Calculated properties

amorphous Se<sub>45</sub>S<sub>28</sub>Ge<sub>17</sub>Ag<sub>10</sub>
functional: r2SCAN+rVV10
remark: a learned potential made the glass; its conductivities tend to be high
Cahill-Watson-Pohl minimum thermal conductivity at T = 300 K: 0.31 W/mK
high-temperature k<sub>min</sub> from the Cahill model: 0.32 W/mK
speed of sound (longitudinal): 2.51 km s⁻¹
v<sub>T</sub>: 1.30 km s⁻¹

amorphous S<sub>56</sub>Se<sub>36</sub>Ge<sub>8</sub>
functional: r2SCAN+rVV10
remark: a learned potential made the glass; its conductivities tend to be high
Cahill-Watson-Pohl minimum thermal conductivity at T = 300 K: 0.26 W/mK
high-temperature k<sub>min</sub> from the Cahill model: 0.26 W/mK
speed of sound (longitudinal): 2.17 km s⁻¹
v<sub>T</sub>: 1.15 km s⁻¹

amorphous HfO<sub>2</sub>-Y<sub>2</sub>O<sub>3</sub>-Ta<sub>2</sub>O<sub>5</sub> (molar ratio 71.8:21.8:6.4)
functional: r2SCAN+rVV10
remark: a learned potential made the glass
Cahill-Watson-Pohl minimum thermal conductivity at T = 300 K: 0.89 W/mK
high-temperature k<sub>min</sub> from the Cahill model: 0.99 W/mK
speed of sound (longitudinal): 4.84 km s⁻¹
v<sub>T</sub>: 2.46 km s⁻¹

amorphous In<sub>2</sub>O<sub>3</sub>-SnO<sub>2</sub> (37.9 mol% In<sub>2</sub>O<sub>3</sub>, balance SnO<sub>2</sub>)
functional: r2SCAN+rVV10
remark: a learned potential made the glass
Cahill-Watson-Pohl minimum thermal conductivity at T = 300 K: 0.91 W/mK
high-temperature k<sub>min</sub> from the Cahill model: 1.0 W/mK
speed of sound (longitudinal): 5.05 km s⁻¹
v<sub>T</sub>: 2.56 km s⁻¹

amorphous PbO-BaO-Bi<sub>2</sub>O<sub>3</sub> (molar ratio 54.1:37.8:8.1)
functional: r2SCAN+rVV10
remark: a learned potential made the glass
Cahill-Watson-Pohl minimum thermal conductivity at T = 300 K: 0.34 W/mK
high-temperature k<sub>min</sub> from the Cahill model: 0.34 W/mK
speed of sound (longitudinal): 2.38 km s⁻¹
v<sub>T</sub>: 1.25 km s⁻¹

amorphous HfO<sub>2</sub>-Al<sub>2</sub>O<sub>3</sub> (molar ratio 70.1:29.9)
functional: r2SCAN+rVV10
remark: a learned potential made the glass
Cahill-Watson-Pohl minimum thermal conductivity at T = 300 K: 1.0 W/mK
high-temperature k<sub>min</sub> from the Cahill model: 1.2 W/mK
speed of sound (longitudinal): 5.38 km s⁻¹
v<sub>T</sub>: 2.83 km s⁻¹

amorphous Ge<sub>38</sub>Se<sub>33</sub>As<sub>29</sub>
functional: r2SCAN+rVV10
remark: a learned potential made the glass; its conductivities tend to be high
Cahill-Watson-Pohl minimum thermal conductivity at T = 300 K: 0.39 W/mK
high-temperature k<sub>min</sub> from the Cahill model: 0.40 W/mK
speed of sound (longitudinal): 2.99 km s⁻¹
v<sub>T</sub>: 1.67 km s⁻¹

amorphous Zr79La21 oxynitride with 11% N
functional: r2SCAN+rVV10
remark: a learned potential made the glass
Cahill-Watson-Pohl minimum thermal conductivity at T = 300 K: 0.97 W/mK
high-temperature k<sub>min</sub> from the Cahill model: 1.1 W/mK
speed of sound (longitudinal): 5.47 km s⁻¹
v<sub>T</sub>: 2.88 km s⁻¹

amorphous Al<sub>2</sub>O<sub>3</sub>/TiO<sub>2</sub>-doped HfO<sub>2</sub> (8.7 mol% Al<sub>2</sub>O<sub>3</sub> and 8.7 mol% TiO<sub>2</sub>)
functional: r2SCAN+rVV10
remark: a learned potential made the glass
Cahill-Watson-Pohl minimum thermal conductivity at T = 300 K: 0.94 W/mK
high-temperature k<sub>min</sub> from the Cahill model: 1.0 W/mK
speed of sound (longitudinal): 4.86 km s⁻¹
v<sub>T</sub>: 2.49 km s⁻¹

amorphous C<sub>61</sub>Si<sub>39</sub> (ρ = 2.719 g/cm³)
functional: r2SCAN+rVV10
remark: a learned potential made the glass
Cahill-Watson-Pohl minimum thermal conductivity at T = 300 K: 1.6 W/mK
high-temperature k<sub>min</sub> from the Cahill model: 2.6 W/mK
speed of sound (longitudinal): 10.5 km s⁻¹
v<sub>T</sub>: 6.50 km s⁻¹

amorphous Hf<sub>0.71</sub>Al<sub>0.29</sub>O<sub>1.59</sub>N<sub>0.18</sub>
functional: r2SCAN+rVV10
remark: a learned potential made the glass
Cahill-Watson-Pohl minimum thermal conductivity at T = 300 K: 1.0 W/mK
high-temperature k<sub>min</sub> from the Cahill model: 1.2 W/mK
speed of sound (longitudinal): 5.34 km s⁻¹
v<sub>T</sub>: 2.78 km s⁻¹

amorphous Hf<sub>0.49</sub>Al<sub>0.29</sub>Zr<sub>0.22</sub>O<sub>0.83</sub>N<sub>0.68</sub>
functional: r2SCAN+rVV10
remark: a learned potential made the glass
Cahill-Watson-Pohl minimum thermal conductivity at T = 300 K: 1.0 W/mK
high-temperature k<sub>min</sub> from the Cahill model: 1.2 W/mK
speed of sound (longitudinal): 5.48 km s⁻¹
v<sub>T</sub>: 2.88 km s⁻¹

amorphous Ge26Sn10Se64
functional: r2SCAN+rVV10
remark: a learned potential made the glass; its conductivities tend to be high
Cahill-Watson-Pohl minimum thermal conductivity at T = 300 K: 0.27 W/mK
high-temperature k<sub>min</sub> from the Cahill model: 0.27 W/mK
speed of sound (longitudinal): 2.25 km s⁻¹
v<sub>T</sub>: 1.21 km s⁻¹

amorphous In80Zr12Hf8 oxide
functional: r2SCAN+rVV10
remark: a learned potential made the glass
Cahill-Watson-Pohl minimum thermal conductivity at T = 300 K: 0.89 W/mK
high-temperature k<sub>min</sub> from the Cahill model: 0.99 W/mK
speed of sound (longitudinal): 4.98 km s⁻¹
v<sub>T</sub>: 2.47 km s⁻¹

amorphous Ga<sub>30</sub>In<sub>10</sub>Te<sub>60</sub>
functional: r2SCAN+rVV10
remark: a learned potential made the glass; its conductivities tend to be high
Cahill-Watson-Pohl minimum thermal conductivity at T = 300 K: 0.29 W/mK
high-temperature k<sub>min</sub> from the Cahill model: 0.30 W/mK
speed of sound (longitudinal): 2.59 km s⁻¹
v<sub>T</sub>: 1.46 km s⁻¹

amorphous Si<sub>0.46</sub>C<sub>0.14</sub>N<sub>0.13</sub>H<sub>0.27</sub> (ρ = 2.032 g/cm³)
functional: r2SCAN+rVV10
remark: a learned potential made the glass
Cahill-Watson-Pohl minimum thermal conductivity at T = 300 K: 1.2 W/mK
high-temperature k<sub>min</sub> from the Cahill model: 1.5 W/mK
speed of sound (longitudinal): 6.99 km s⁻¹
v<sub>T</sub>: 4.22 km s⁻¹